Calculated properties

Calculations on Cd3SSeTe in Imm2 with LAK (remark: doubtful: it includes the strain energy of another functional's geometry) yield a formation enthalpy of -0.76 eV atom⁻¹. With SevenNet-0 (machine-learned potential), we obtain for AlNbO$_{4}$ in P2$_{1}$/c a formation enthalpy of -2.71 eV atom⁻¹. Calculations on Au4Ge4BiSb3 in P3m1 with BEEF-vdW yield a formation enthalpy of 0.11 eV atom⁻¹. With AM05, we obtain for TaHfMo4 in P-3m1 (remark: doubtful: it includes the strain energy of another functional's geometry) a formation enthalpy of -0.04 eV atom⁻¹. Calculations on BrCs$_{4}$H$_{3}$ in Pmmm with r2SCAN+D4 yield a formation enthalpy of -0.73 eV atom⁻¹. Calculations on Al$_{2}$PtSr in R3m with r²SCAN yield a formation enthalpy of -0.83 eV atom⁻¹. Calculations on GeNb$_{2}$Si$_{7}$W$_{2}$ in P4mm with r²SCAN yield a formation enthalpy of -0.32 eV atom⁻¹. With r2SCAN+rVV10, we obtain for Rh$_{3}$SrZn$_{2}$ in P6/mmm (remark: doubtful: it includes the strain energy of another functional's geometry) a formation enthalpy of -0.36 eV atom⁻¹. Calculations on PtSi$_{3}$Sr in I4mm with GGA-PBEsol yield a formation enthalpy of -0.73 eV atom⁻¹. Calculations on AlAsB$_{3}$N$_{3}$ in Pm with LDA yield a formation enthalpy of -0.78 eV atom⁻¹. Calculations on Be$_{2}$Cd$_{3}$STe$_{4}$ in Imm2 with optB86b-vdW (remark: doubtful: it includes the strain energy of another functional's geometry) yield a formation enthalpy of -0.44 eV atom⁻¹. Calculations on AuTaZn$_{2}$ in Fm-3m with vdW-DF-cx yield a formation enthalpy of 0.12 eV atom⁻¹. With GGA-PBEsol, we obtain for NaRb4NBr2 in R-3m a formation enthalpy of -0.57 eV atom⁻¹. Calculations on CuPt$_{2}$Sc in I4/mmm with r2SCAN+SOC yield a formation enthalpy of -0.90 eV atom⁻¹. With optPBE-vdW, we obtain for CuNiSi$_{4}$ in R-3m a formation enthalpy of 0.03 eV atom⁻¹. Calculations on Ag$_{2}$InZn in Cmmm with GGA-PBEsol yield a formation enthalpy of 0.02 eV atom⁻¹. With r²SCAN, we obtain for Al$_{2}$ScTiZn$_{4}$ in P4/mmm a formation enthalpy of -0.20 eV atom⁻¹. With PET-OMat-S (machine-learned potential), we obtain for Co$_{2}$NNiZn in P4/mmm a formation enthalpy of -0.14 eV atom⁻¹. With PET-MAD-S 1.6 (machine-learned potential), we obtain for AlHfIrMg in F-43m a formation enthalpy of -0.60 eV atom⁻¹. Calculations on Co$_{4}$Hf$_{3}$V in Im-3m with RPA@PBEsol (remark: doubtful: it includes the strain energy of another functional's geometry) yield a formation enthalpy of -0.24 eV atom⁻¹. Calculations on Ta$_{2}$Te in P4/nmm with PET-OMAD-S (machine-learned potential) (remark: doubtful: it includes the strain energy of another functional's geometry) yield a formation enthalpy of -0.23 eV atom⁻¹. Calculations on In2Ga4N3Sb3 in P3m1 with r²SCAN yield a formation enthalpy of 0.08 eV atom⁻¹. With rVV10, we obtain for AuPSSe in P1 a formation enthalpy of -0.08 eV atom⁻¹. With MACE-MPA-0 (machine-learned potential), we obtain for Ir$_{2}$Mo$_{5}$Nb in P-4m2 a formation enthalpy of -0.17 eV atom⁻¹.